Si$_5$O$_4$N$_4$ in Pmc2$_1$, #26 by PBEsol -> calculated band gap 4.82 eV
AlGe$_2$Se in P6$_3$/mmc, #194 by r2SCAN+rVV10 -> calculated band gap 0.61 eV
InZr6Sn16RuO48 in P-31m by HSE06 -> calculated band gap 2.42 eV
Zn$_3$HgSe$_3$S in Cm, #8 by r2SCAN+rVV10 -> calculated band gap 1.20 eV